First-principles data

r2SCAN + transition-state theory with r2SCAN vibrations run on HfSi (Pnma), 0.2 at.% excess Hf (remark: this method missed its lab check on diffusion in compounds; a lower path may exist) finished: Arrhenius activation energy of the a-axis net-transport diffusion coefficient (not the tracer one) of Hf at 300 °C = 3.53 eV, base-10 logarithm of the net-transport diffusion coefficient of hafnium along [100], as distinct from its tracer value, in cm²/s at 100 °C = -51.4, base-10 logarithm of the net-transport diffusion coefficient of hafnium along [100], as distinct from its tracer value, in cm²/s at 300 °C = -34.6, base-10 logarithm of the net-transport diffusion coefficient of hafnium along [100], as distinct from its tracer value, in cm²/s at 400 °C = -30.1, pre-exponential term D0 of Hf diffusion along [100] (net transport, not tracer) = 0.0003 cm²/s, a-axis diffusion activation volume of Hf for net transport, not tracer diffusion = 0.64 atomic volumes
RPBE + transition-state theory with r2SCAN vibrations run on Hf₂Si (dihafnium silicide) (I4/mcm, tetragonal), stoichiometric crystal (remark: the same calculation in r2SCAN missed its lab check on diffusion in compounds; a lower path may exist) finished: activation energy for net-transport (non-tracer) diffusion of Hf along the c axis at 300 °C = 5.35 eV, log₁₀(Dc / cm² s⁻¹) for net Hf transport at 100 °C (non-tracer) = -72.7, log₁₀(Dc / cm² s⁻¹) for net Hf transport at 300 °C (non-tracer) = -47.5, log₁₀(Dc / cm² s⁻¹) for net Hf transport at 400 °C (non-tracer) = -40.5